At the transition-state theory on HSE06-D3(BJ)//r2SCAN+rVV10 level, MoCl5 adsorbed on a full inhibitor layer of trimethoxy(phenyl)silane (bound by SiPh(OMe)3 + H* → SiC8H11O2* + CH4O; 2.1 per nm²), less one molecule per cell, on amorphous SiO₂ surface with an OH density of 4.1 nm⁻² (supercell area 1.45 nm², p_gas = 10 Pa) (remark: not checked against measurements; one patch of a glass that a learned potential made; the reference layer relaxed to a lower form; the slab has a lower form; with estimated vibrations) shows a log10(equilibrium coverage) of the molecularly adsorbed species at 400 °C, as a fraction of sites and with reactions neglected of -3.6. At the transition-state theory on rev-vdW-DF2//r2SCAN+rVV10 level, tricarbonyl(trimethylenemethane)ruthenium adsorbed on a full inhibitor layer of ethanol (bound by EtOH → C2H5O* + ½ H2; 6.7 per nm²) on clean TiN (100) facet (supercell area 1.78 nm², p_gas = 10 Pa) (remark: not checked against measurements; its electronic state is in doubt; with estimated vibrations) shows a log10(equilibrium coverage) of the molecularly adsorbed species at 250 °C, as a fraction of sites and with reactions neglected of -11.1.